{"formula": "PtSrBa", "sg": "#216", "case": "(110)-oriented surface, t_film = 10.5 Å", "xc": "DFT (r2SCAN)", "surface formation energy [J m⁻²]": 0.5}
{"formula": "Cu4Ni3", "sg": "#12", "case": "(100)-oriented surface, t_film = 8.2 Å", "xc": "BEEF-vdW", "remark": "doubtful: it includes the strain energy of another functional's geometry", "surface formation energy [J m⁻²]": 1.7}
{"formula": "CuNiMo", "sg": "#187", "case": "(11-20)-oriented surface, t_film = 8.2 Å", "xc": "DFT (LDA)", "remark": "doubtful: it includes the strain energy of another functional's geometry", "surface formation energy [J m⁻²]": 3.0}
{"formula": "Sr3As2", "sg": "#71", "case": "(010)-oriented surface, t_film = 11.9 Å", "xc": "PET-OMAD-S (machine-learned potential)", "surface formation energy [J m⁻²]": 0.4}
{"formula": "PdLaGeN", "sg": "#129", "case": "(100)-oriented surface, t_film = 5.9 Å", "xc": "r2SCAN+SOC", "surface formation energy [J m⁻²]": 1.2}
{"formula": "MnCr2V", "sg": "#139", "case": "(100)-oriented surface, t_film = 6.0 Å", "xc": "DFT (PBEsol)", "remark": "doubtful", "surface formation energy [J m⁻²]": 3.5}
{"formula": "Hg2CdMgTe4", "sg": "#160", "case": "(11-20)-oriented surface, t_film = 9.2 Å", "xc": "PET-OMat-S+D3(BJ) (machine-learned potential)", "surface formation energy [J m⁻²]": 0.3}
{"formula": "InPt2Hf2Sb", "sg": "#122", "case": "(110)-oriented surface, t_film = 6.7 Å", "xc": "hybrid DFT (HSE06)", "remark": "doubtful: it includes the strain energy of another functional's geometry", "surface formation energy [J m⁻²]": 1.9}